Calculated properties

Within rVV10, S at the Cl position (S_Cl) (site 2 of 2) in NiCl2 (nickel chloride) in P63mc, No. 186 (1 in 16) is found to have a computed gap between the highest occupied and lowest unoccupied levels of 0.000 eV.

Within DFT (r2SCAN), FePt3Ni3 in Cm, No. 8 is found to have a N(E) within ~0.4 eV of E_F of 0.885 states/eV per atom, a spin polarisation near the Fermi level of -57.55 % and a maximum site-projected spin moment of 3.168 μB.

Within DFT (r2SCAN), an Y3Au2Ge4(001) slab in C2/m, No. 12 (16.0 Å film) is found to have a work function of 4.2 eV.

Within PBEsol+DMFT, Co at the Fe position (Co_Fe) in Fe3Ga in Pm-3n, No. 223 (1 in 24) is found to have a largest paramagnetic-state d-shell local moment at long times of 1.961 μB and a largest instantaneous d-shell magnetic moment of 2.428 μB.

Within DFT (r2SCAN), the (11-20) surface of ScHf2Zr4 in R-3m (7.9 Å film) is found to have an average nearest-neighbour interatomic distance of 3.051 Å, an extent of the slab's atomic coordinates along the surface normal of 6.499 Å and a closest atom–atom distance of 2.994 Å.

Te at the Si position (Te_Si) (site 1 of 3) in 6H-silicon carbide (1 in 24) was studied in DFT (r2SCAN), where its energy of substitution equals 7.9 eV.

Nb6Mo5Pt in C2/m was studied in DFT (r2SCAN), where its unit cell dimension a equals 7.879 Å, its unit cell dimension b equals 13.65 Å and its lattice constant c equals 4.550 Å.

a VW4Si3(101) slab in I4/mcm, No. 140 (10.7 Å film) was studied in hybrid DFT (HSE06), where its work function equals 4.5 eV.